First-principles data

formula; space group; functional; remark; result
tetragonal AgCuZnSiTe4; I-4, No. 82; HSE06 + spin-orbit coupling; -; "undoped electrical conductivity over relaxation time along the a axis at 600 K 0.0017 ×10¹⁸ per Ω m s; undoped electrical conductivity over relaxation time along the a axis at 900 K 0.045 ×10¹⁸ per Ω m s; undoped conductivity σ along lattice vector c divided by scattering time τ at 600 K 0.0014 ×10¹⁸ per Ω m s; undoped conductivity σ along lattice vector c divided by scattering time τ at 900 K 0.036 ×10¹⁸ per Ω m s"
rhombohedral KSmTe2; R-3m, No. 166; r2SCAN + spin-orbit coupling; -; "undoped electrical conductivity over relaxation time along the a axis at 600 K 5.4e-05 ×10¹⁸ per Ω m s; undoped electrical conductivity over relaxation time along the a axis at 900 K 0.0053 ×10¹⁸ per Ω m s; undoped conductivity σ along lattice vector c divided by scattering time τ at 600 K 1.6e-05 ×10¹⁸ per Ω m s; undoped conductivity σ along lattice vector c divided by scattering time τ at 900 K 0.0016 ×10¹⁸ per Ω m s"
monoclinic Sr2AlSiP; P21/m, No. 11; HSE06 + spin-orbit coupling; -; "electrical conductivity per relaxation time σ/τ of the undoped material in its most conductive direction at 600 K 0.016 ×10¹⁸ per Ω m s; electrical conductivity per relaxation time σ/τ of the undoped material in its most conductive direction at 900 K 0.31 ×10¹⁸ per Ω m s; relaxation-time-normalized conductivity at 600 K (undoped, second-highest principal value) 0.0043 ×10¹⁸ per Ω m s; relaxation-time-normalized conductivity at 900 K (undoped, second-highest principal value) 0.073 ×10¹⁸ per Ω m s; σ3/τ (undoped, 600 K) 0.0022 ×10¹⁸ per Ω m s; σ3/τ (undoped, 900 K) 0.039 ×10¹⁸ per Ω m s"
tetragonal HoB4; P4/mbm, No. 127; r2SCAN + spin-orbit coupling; The undoped crystal's own electrons and holes change the coefficient by 10 μV/K or more up to 10²¹ per cm³ at 300 K, up to 10²¹ at 600 K and up to 10²¹ at 900 K, and the second set's often at heavier doping and lower temperature too. Those values hang on the overlap, and on giving electrons and holes the same relaxation time. r2SCAN can close a real gap; "ratio of electrical conductivity to relaxation time at 300 K without doping 240 ×10¹⁸ per Ω m s; ratio of electrical conductivity to relaxation time at 600 K without doping 240 ×10¹⁸ per Ω m s; ratio of electrical conductivity to relaxation time at 900 K without doping 240 ×10¹⁸ per Ω m s"
monoclinic AgHgSbSe2; P21/m, No. 11; r2SCAN + spin-orbit coupling; The undoped crystal's own electrons and holes change the coefficient by 10 μV/K or more up to 10¹⁸ per cm³ at 300 K, up to 10¹⁹ at 600 K and up to 10²⁰ at 900 K, and the second set's often at heavier doping and lower temperature too. Those values, of which some even have their sign reversed, hang on the gap, and on giving electrons and holes the same relaxation time. r2SCAN usually makes a gap too narrow. HSE06 gives these bands a gap of 0.33 eV; "electrical conductivity per relaxation time σ/τ of the undoped material in its most conductive direction at 300 K 0.047 ×10¹⁸ per Ω m s; electrical conductivity per relaxation time σ/τ of the undoped material in its most conductive direction at 600 K 1.8 ×10¹⁸ per Ω m s; electrical conductivity per relaxation time σ/τ of the undoped material in its most conductive direction at 900 K 8.3 ×10¹⁸ per Ω m s; relaxation-time-normalized conductivity at 300 K (undoped, second-highest principal value) 0.040 ×10¹⁸ per Ω m s; relaxation-time-normalized conductivity at 600 K (undoped, second-highest principal value) 1.0 ×10¹⁸ per Ω m s; relaxation-time-normalized conductivity at 900 K (undoped, second-highest principal value) 3.7 ×10¹⁸ per Ω m s"
monoclinic ZnSb2; P21/c, No. 14; r2SCAN + spin-orbit coupling; The undoped crystal's own electrons and holes change the coefficient by 10 μV/K or more up to 10¹⁸ per cm³ at 600 K and up to 10¹⁹ at 900 K, and the second set's often at heavier doping and lower temperature too. Those values hang on the gap, and on giving electrons and holes the same relaxation time. r2SCAN usually makes a gap too narrow. HSE06 gives these bands a gap of 0.80 eV; "ratio of electrical conductivity to relaxation time at 300 K without doping 7.6e-05 ×10¹⁸ per Ω m s; ratio of electrical conductivity to relaxation time at 600 K without doping 0.040 ×10¹⁸ per Ω m s; ratio of electrical conductivity to relaxation time at 900 K without doping 0.41 ×10¹⁸ per Ω m s"
Ba2ZrTiS6; R-3m; r2SCAN + spin-orbit coupling; The undoped crystal's own electrons and holes change the coefficient by 10 μV/K or more up to 10¹⁸ per cm³ at 300 K, up to 10¹⁹ at 600 K and up to 10²⁰ at 900 K, and the second set's often at heavier doping and lower temperature too. Those values, of which some even have their sign reversed, hang on the gap, and on giving electrons and holes the same relaxation time. r2SCAN usually makes a gap too narrow. HSE06 gives these bands a gap of 0.64 eV; "undoped electrical conductivity over relaxation time along the a axis at 300 K 0.041 ×10¹⁸ per Ω m s; undoped electrical conductivity over relaxation time along the a axis at 600 K 0.54 ×10¹⁸ per Ω m s; undoped electrical conductivity over relaxation time along the a axis at 900 K 1.7 ×10¹⁸ per Ω m s; undoped conductivity σ along lattice vector c divided by scattering time τ at 300 K 0.038 ×10¹⁸ per Ω m s; undoped conductivity σ along lattice vector c divided by scattering time τ at 600 K 0.56 ×10¹⁸ per Ω m s; undoped conductivity σ along lattice vector c divided by scattering time τ at 900 K 1.8 ×10¹⁸ per Ω m s"
tetragonal TmBi2O4Br; P4/mmm, No. 123; r2SCAN + spin-orbit coupling; -; ratio of electrical conductivity to relaxation time at 900 K without doping 0.00022 ×10¹⁸ per Ω m s